DFT results

At the r2SCAN+U level, monoclinic VTaO4 (#13) shows a minimum tantalum–oxygen bond distance d_min of 1.90 angstrom and a minimum vanadium–oxygen bond distance d_min of 2.00 angstrom.
According to r2SCAN, trigonal V2SrSiO8 (#147) has a minimum vanadium–oxygen bond distance d_min of 1.64 angstrom, a minimum silicon–oxygen bond distance d_min of 1.77 angstrom and a minimum strontium–oxygen bond distance d_min of 2.66 angstrom.
According to r2SCAN, tetragonal Ti4CaO9 (#85) has a minimum titanium–oxygen bond distance d_min of 1.66 angstrom and a minimum calcium–oxygen bond distance d_min of 2.39 angstrom.
At the r2SCAN+rVV10 level, rock-salt YbSe (Fm-3m) shows a minimum ytterbium–selenium bond distance d_min of 2.89 angstrom.